Crystal & Space group & Functional & Result \\
\hline
orthorhombic Nb$_{7}$Mg$_{5}$La$_{3}$Ba$_{9}$O$_{36}$ & Pmm2, No. 25 & DFT-r2SCAN & mean Bader basin volume (Ba) 21.3 Å³; mean Bader basin volume (La) 19.2 Å³; mean Bader basin volume (Mg) 4.6 Å³; mean Bader basin volume (Nb) 8.8 Å³; mean Bader basin volume (O) 13.2 Å³ \\
monoclinic zirconium oxysulfate & C2/c, No. 15 & DFT-r2SCAN & mean Bader basin volume (Zr) 10.5 Å³; mean Bader basin volume (S) 3.4 Å³; mean Bader basin volume (O) 16.6 Å³ \\